[r2SCAN meta-GGA] CuNiCa2N (P4/mmm): unscreened Drude plasma frequency ħω_p = 3.23 eV, minimum Drude plasma frequency over polarization directions = 2.59 eV, lowest-energy plasmon = 6.49 eV, αs (opaque sample) = 49 %, luminous transmittance of a 10 nm thick film = 34 %, energy width ΔE of the hyperbolic window = 0.00 eV